Calculated properties

C4Ti2V3 in C2/m, no. 12 by r2SCAN meta-GGA -> logarithmic mean energy of the phonons that couple in r2SCAN 39.8 meV, product of λ and the phonons' mean square energy in r2SCAN 822 meV²
InSb2Te4 in R-3m, no. 166 by r2SCAN meta-GGA -> logarithmic mean energy of the phonons that couple in r2SCAN 5.9 meV, London penetration depth without defects in r2SCAN 118 nm, coherence length without defects in r2SCAN 37 nm, spread of the superconducting gap over the Fermi surface in r2SCAN 18 %, product of λ and the phonons' mean square energy in r2SCAN 67 meV²